Calculated properties

SiH2I2 on the bare surface of amorphous InGaZnO4, associative (non-dissociative) adsorption at 0.86 nm⁻² by r²SCAN+rVV10 (remark: one small patch, and a learned potential made the glass; at best metastable, as a reacted form is lower in r2SCAN+rVV10) → shortest bond from adsorbate I to surface In 3.16 Å, shortest bond from adsorbate I to surface Ga 2.87 Å, shortest bond from adsorbate H to surface Zn 1.69 Å, shortest bond from adsorbate Si to surface O 1.67 Å, largest change in I-Si bond length on adsorption 0.240 Å, largest change in Si-H bond length on adsorption 0.169 Å
hexagonal ruthenium in No. 194, (0001) cleavage through a layer of substitutional Mg on Ru sites, magnesium sheet concentration 3.95/nm², equivalent to 1 in every 4 primitive planar cells, neutral supercell, split at an interlayer distance of 2.13 Å by r²SCAN+rVV10 on r²SCAN geometries (remark: not checked against measurements) → change in the rigid work of separation per Mg atom (from the pure crystal's) -1.30 eV, peak traction (in rigid separation, estimated at r2SCAN's peak opening) 36.5 GPa, relative change in the peak traction (from the pure crystal's, estimated at r2SCAN's peak opening) -13.1 %
wurtzite-type Al0.67Sc0.33N with boron substituted on 16.7% of the cation sites, (0001) thin film under -2% biaxial strain, one quasirandom Al24Sc16B8N48 supercell, monodomain state by LDA (remark: not checked against measurements) → elastic constant C11 306 GPa, elastic constant C12 174 GPa, elastic constant C13 139 GPa, elastic constant C33 232 GPa, elastic constant C44 83 GPa
monoclinic HfO2 in P21/c, interstitial O, charge +1, spin 1/2, about C1 symmetry by r²SCAN on HSE06 geometries → net spin on all the Hf atoms -0.02 electrons, net spin on all the O atoms 1.02 electrons
AlMe2Cl adsorbed on α-cristobalite SiO2(101) with 4.9 F per nm², associative (non-dissociative) adsorption at 0.61 nm⁻² by RPBE-D3//r²SCAN+rVV10 (remark: not checked against measurements; counts from the monomer, though the vapour can be largely dimers) → adsorption energy (negative if bound) -0.44 eV
single gas-phase pair of neutral Pb and Bi atoms, pair energy minus the sum of the isolated-atom energies, lowest state found by scalar-relativistic PBE0 (remark: not checked against measurements; lacks spin-orbit coupling, which matters here) → interaction energy (2 Å apart) 4.637 eV, interaction energy (2.2 Å apart) 0.508 eV, interaction energy (2.4 Å apart) -1.164 eV, interaction energy (2.6 Å apart) -1.918 eV
Si(111), with one H on each top Si atom, reaction Si-H* + ZrCl4 → Si-ZrCl3* + HCl (ligand exchange on a hydrogen-ended surface), 1.15 nm² cell by r²SCAN+rVV10 → change in the cell's outward dipole (at the transition state, from the surface before the step) -0.19 e Å, Hirshfeld charge of the reacting Si atom (at the transition state) -0.11 e, Hirshfeld charge of the reacting H atom (at the transition state) 0.03 e, Hirshfeld charge of the reacting Zr atom (at the transition state) 0.80 e, Hirshfeld charge of the reacting Cl atom (at the transition state) 0.00 e, change in the cell's outward dipole (after the step, with any gaseous product gone, from the surface before the step) -0.03 e Å
Ta(NtBu)(NEt2)3 adsorbed on β-Si3N4(0001) with 6.0 NH2 and 6.0 NH per nm², associative (non-dissociative) adsorption at 0.67 nm⁻² by ωB97M-V//r²SCAN+rVV10 (remark: not checked against measurements) → adsorption energy (negative if bound) -1.09 eV
single gas-phase pair of neutral Na and S atoms, pair energy minus the sum of the isolated-atom energies, lowest state found by scalar-relativistic r²SCAN (remark: not checked against measurements) → interaction energy (0.125 Å apart) 9074.0 eV, interaction energy (0.15 Å apart) 6689.1 eV, interaction energy (0.2 Å apart) 3939.0 eV, interaction energy (0.25 Å apart) 2477.6 eV, interaction energy (0.3 Å apart) 1648.2 eV, interaction energy (0.35 Å apart) 1155.6 eV
reaction 3 MoO2Br2(g) + 4 H2(g) → Mo(s) + 2 MoOBr3(g) + 4 H2O(g) by ωB97M(2) with measured sublimation enthalpies (remark: the same calculation in ωB97M-V missed its lab check) → reaction enthalpy at 298 K -0.17 eV
aqueous reaction HOOCCOOH + Si(OH)3(OAl(OH)2(H2O)) → Al(OH)2(OC(O)(C(O)(OH)))(H2O) + Si(OH)4, 1 molar in pure water, molecules treated as undissociated, explicit solvent omitted by ωB97M-V/SMD//B3LYP-D4 (remark: checked against only a few measurements) → Gibbs energy of reaction at 25 °C -4.9 kJ/mol, electronic energy of reaction -0.4 kJ/mol
wurtzite-type Al0.67Sc0.33N with yttrium substituted on 16.7% of the cation sites, (0001) film, εxx = εyy = 0%, single SQS cell (Al24Sc16Y8N48) by r²SCAN+rVV10 → mean Born effective charge of Al (perpendicular to c) 2.69 e, mean Born effective charge of Al (along c) 2.72 e, mean Born effective charge of Sc (perpendicular to c) 3.02 e, mean Born effective charge of Sc (along c) 3.31 e, mean Born effective charge of Y (perpendicular to c) 3.22 e, mean Born effective charge of Y (along c) 3.41 e